Simulation summary

According to RPBE on r2SCAN+rVV10 geometries, a zero-bias MIM junction of FE Hf0.5Zr0.5O2(001) (Pca2_1) with W(110) on both sides (8 cation planes thick, ordered alloy, bcc W strained to fit the film, abrupt single-domain model, polarization counted from cubic fluorite, with 1 O added for each outermost cation at its top interface, polarized away from the top interface) (remark: not checked against measurements; includes any change in the interface's reconstruction) has an excess-oxygen formation energy at the initially stoichiometric interface (uncorrected, chemical potential set by O2 at 0 K) of -3.23 eV per O added.